Simulation summary

| compound | space group | method | remark | formation energy per atom [eV per atom] |
|---|---|---|---|---|
| Ge20H46N2O2Zn2 | No. 2 | r2SCAN+D3(BJ) | - | 0.03 |
| CuSbS | No. 31 | r²SCAN | - | -0.14 |
| Cd2Sn2SeTe3 | No. 139 | r2SCAN-L | doubtful: it includes the strain energy of another functional's geometry | -0.36 |
| Cd2AgSc | No. 225 | LDA | - | -0.33 |
| In3V2Hf3 | No. 71 | SOGGA | doubtful: it includes the strain energy of another functional's geometry | -0.03 |
| Nb2CoCa3O9 | No. 164 | r²SCAN | - | -2.82 |
| W4SO7 | No. 146 | PBEsol | - | -1.48 |
| PdBa4 | No. 221 | HSE06 | - | -0.31 |